First-principles data

scalar-relativistic Hartree-Fock run on isolated neutral Al–Ti diatomic system, lowest-energy electronic solution found, head-on encounter, energy as ECM (remark: not checked against measurements) finished: distance of closest approach r0 at E = 1 eV = 2.151 angstrom, distance of closest approach r0 at E = 3 eV = 1.892 angstrom, distance of closest approach r0 at E = 10 eV = 1.547 angstrom, distance of closest approach r0 at E = 30 eV = 1.225 angstrom, distance of closest approach r0 at E = 100 eV = 0.927 angstrom, distance of closest approach r0 at E = 300 eV = 0.653 angstrom
scalar-relativistic LDA run on isolated neutral Cr–Bi diatomic system, lowest-energy electronic solution found, head-on encounter, energy as ECM (remark: not checked against measurements; lacks spin-orbit coupling, which matters here) finished: distance of closest approach r0 at E = 1 eV = 1.937 angstrom, distance of closest approach r0 at E = 3 eV = 1.851 angstrom, distance of closest approach r0 at E = 10 eV = 1.673 angstrom, distance of closest approach r0 at E = 30 eV = 1.447 angstrom, distance of closest approach r0 at E = 100 eV = 1.162 angstrom